Crystal, Space group, System, Theory, Remark, Result
GaSb (gallium(III) antimonide), F-43m, "In substituting for Ga at the (110) antiphase boundary, in the q = 0 charge state", r2SCAN (VASP), not checked against measurements, "segregation energy at the site closest to the fault plane (negative = bound) 0.069 eV; E_seg at the most stable site near the fault, negative for binding -0.003 eV"
GaN (gallium mononitride), P63mc, "substitutional Sb solute on the N site at the (0001) deformation fault (I2), in the q = 0 charge state", r2SCAN meta-GGA, not checked against measurements, segregation energy at the site closest to the fault plane (negative = bound) -0.138 eV; Δγ per 1% of sites (dilute random solution estimate) -3.0 mJ/m²
GaAs (gallium monoarsenide), F-43m, "C_As at the ISF on the (111) plane, in the q = -1 charge state", r2SCAN (VASP), not checked against measurements; uncertain by about 0.005 eV from the potential step across the fault, "dopant segregation energy at the site closest to the fault plane, taken from the side of the polar fault with the lower dopant energy, negative values meaning segregation is favored 0.064 eV; minimum segregation energy over sites near the planar fault, for the side of the polar fault on which the defect has the lower energy, negative if bound to the fault 0.015 eV"
Nb_Ti defect 1.0 Å beneath the Si-terminated (111) surface of C54-TiSi2, -, cell edges a₀ < b₀ < c₀, rev-vdW-DF2, "this method missed its lab check on pure metals; the clean surface is partly reconstructed; reference state: run without spin, though it may be magnetic", ΔE_seg (this site minus the equivalent site at 4.7 Å depth) 0.16 eV
InN (indium mononitride), P63mc, "substitutional Mg solute on the In site at the (0001) deformation fault (I2), in the q = -1 charge state", HSE06 on r2SCAN geometries, not checked against measurements, "dopant segregation energy at the site closest to the fault plane, taken from the side of the polar fault with the lower dopant energy, negative values meaning segregation is favored 0.112 eV; minimum segregation energy over sites near the planar fault, for the side of the polar fault on which the defect has the lower energy, negative if bound to the fault 0.016 eV"
Si (elemental silicon), Fd-3m, "titanium at a substitutional silicon site at the extrinsic stacking fault on the (111) plane, in the q = 0 charge state", r2SCAN (VASP), not checked against measurements, "segregation energy at the site closest to the fault plane (negative = bound) -0.034 eV; E_seg at the most stable site near the fault, negative for binding -0.040 eV; Δγ per 1% of sites (dilute random solution estimate) -0.8 mJ/m²"
Cl in place of one Si atom 1.5 Å below the Si-terminated IrSi(011) surface, -, axes b < a < c, BEEF-vdW on rescaled rev-vdW-DF2 geometries, "the same calculation in rev-vdW-DF2 missed its lab check on pure metals; metastable, as the impurity lies over 1 eV lower away from the site; reference state: a whole plane shifted sideways, so it may depend on the slab's size", ΔE_seg (this site minus the equivalent site at 4.5 Å depth) -0.15 eV
TiN (titanium(III) nitride), Fm-3m, Ru substituting for Ti at the cation-centred (111) coherent twin boundary, PBEsol on r2SCAN geometries, not checked against measurements, segregation energy at the site closest to the fault plane (negative = bound) -0.122 eV
substitutional Mo at a top-layer Si site of Co/Si-terminated CoSi(100), -, -, r2SCAN+rVV10 on rescaled rev-vdW-DF2 geometries, the same calculation in rev-vdW-DF2 missed its lab check on pure metals; the slab may have a lower magnetic state, ΔE_seg (this site minus the equivalent site at 4.4 Å depth) -0.23 eV
SiC, F-43m, "Ge on Si's site at the extrinsic stacking fault on (111), charge 0", r2SCAN meta-GGA, not checked against measurements, "segregation energy at the site closest to the fault plane (negative = bound) 0.016 eV; E_seg at the most stable site near the fault, negative for binding -0.018 eV; Δγ per 1% of sites (dilute random solution estimate) 0.4 mJ/m²"
CdTe (cadmium(II) telluride), F-43m, "Se_Te at the ISF on the (111) plane, in the q = 0 charge state", HSE06 on r2SCAN geometries, not checked against measurements, "segregation energy at the site closest to the fault plane (negative = bound) -0.001 eV; E_seg at the most stable site near the fault, negative for binding -0.002 eV"
BP, F-43m, "In on B's site at the coherent twin boundary on (111), a rotation twin, charge 0", r2SCAN (VASP), not checked against measurements, "segregation energy at the site closest to the fault plane (negative = bound) -0.192 eV; change in the fault energy per 1% of sites (of the B sites, estimated for a dilute random solution) -0.6 mJ/m²"